DFT results

Task: estimate the revPBE result for CaRuO₃ in I4/mcm (in the unit cell of SrRuO₃).
Answer: magnetic moment 0.4 μB per atom

Q: What does PBE give for LiAgO in I4/mmm (remark: without LO-TO splitting)?
A: The highest zone-center phonon is 582 cm⁻¹.

Task: estimate the PBEsol result for Cu₂AuCl₃ in P3̄m1.
Answer: lattice constant a 3.386 Å, lattice constant c 10.26 Å, density 7.017 g/cm³ and mean distance to the nearest neighbour 2.495 Å

Q: What does r²SCAN+rVV10 give for MoSi in P2₁3 (under biaxial strain of +2.4% in the (110) plane)?
A: The computed band gap is 0.0 eV.

Task: estimate the SevenNet-0+D3(BJ) (machine-learned potential) result for MgSnN2 in R3m (+2% uniaxial strain along [0001]).
Answer: volume 14 Å³ per atom

Q: What does PBE+D3(BJ) give for VSnS₄ in P2/m?
A: The formation energy is -0.7 eV per atom.

Task: estimate the revPBE result for normal spinel CoGa₂O₄ (+1% strain applied along the [110] axis).
Answer: largest spin moment on one atom 2.617 μB

Task: estimate the PBEsol result for a sheet of ZrS2.
Answer: ionization energy 6.4 eV

Task: estimate the PBE0@PBE result for SrZrO₃ in P4mm (3 GPa).
Answer: computed smallest direct gap 6.328 eV

Q: What does PBEsol give for a two-dimensional (2D) nanosheet of GeSnCl₄?
A: The electron affinity is 4.6 eV.

Task: estimate the SCAN result for ZrPtNi₂Si₄ in Pm (remark: doubtful: it includes the strain energy of another functional's geometry).
Answer: formation energy -0.6 eV per atom

Q: What does r2SCAN give for Hf₃Cu₄Ge₂ in P6̄2m (+1.2% strain applied along the [112̄0] axis)?
A: The density of states within about 0.2 eV of the Fermi level is 0.317 states/eV per atom, the energy relative to the unstrained cell is 1.209 meV/atom and the uniaxial stress, positive in tension is 2.060 GPa.